First-principles data

| Formula | Symmetry | System | Functional | CBM depth below vacuum [eV] |
|---|---|---|---|---|
| cesium scandium cadmium chloride CsScCdCl6 | P312 | (11-20) face, 10.0 Å thick layer | DFT-HSE06 | 3.47 |
| YAgSe2 | P-421m | (001) surface, 8.6 Å film | TASK | 2.68 |
| SrO2 (strontium peroxide) | Immm | (100) face, 14.7 Å thick layer | DFT-PBEsol | 1.62 |
| francium scandium indium chloride Fr2ScInCl6 | Fm-3m | (110) face, 15.4 Å thick layer | MS0 | 2.70 |
| Al3As2Sb (010) surface | Pmn21 | 12.4 Å thick layer | DFT (LDA) | 4.43 |
| potassium palladium sulfide K2PdS2 | Cmc21 | (010) face, 11.5 Å thick layer | DFT-HSE06 | 2.40 |
| zinc vanadium oxide ZnVO3 | P-1 | (001) face, 10.0 Å thick layer | DFT-r2SCAN | 4.49 |
| Cd3S2Te | Fdd2 | (010) surface, 19.2 Å film | DFT-HSE06 | 4.22 |